1. H diffusion along the coincidence-site-lattice interface between Ir(111) and β-Si3N4(0001), near-coincidence 25:3 cell, rotated through 30°, Si3N4 layer under 3.2% and 3.2% in-plane strain: DFT (r2SCAN) (remark: this method missed its lab check; an idealized interface; some host atoms leave their sites in the lowest form) barrier to interstitial diffusion of H along [-101] 1.32 eV, barrier to interstitial diffusion of H along [1-21] 1.32 eV
2. intergranular diffusion of hydrogen along the Σ3(111)[1-10] symmetrical tilt boundary of bcc tungsten: RPBE (remark: the same calculation in r2SCAN missed its lab check) barrier to interstitial diffusion of H along [1-10] 0.65 eV, barrier to interstitial diffusion of H along [11-2] 0.65 eV
3. grain-boundary diffusion of H along the (11-21)[1-100] symmetric tilt boundary of hcp Ti: DFT-PBEsol (remark: the same calculation in r2SCAN missed its lab check) barrier to interstitial diffusion of H along [1-100] 0.30 eV, barrier to interstitial diffusion of H along [11-2-6] 0.32 eV
4. H diffusion along the coincidence interface of Mo(110) with Si-terminated 3C-SiC(111), near-coincidence 6:5 cell, rotated through 19.5°, SiC layer under 2.3% and 0.2% in-plane strain: DFT (r2SCAN) (remark: this method missed its lab check; an idealized interface) barrier to interstitial diffusion of H along [-111] 0.49 eV, barrier to interstitial diffusion of H along [1-12] 0.49 eV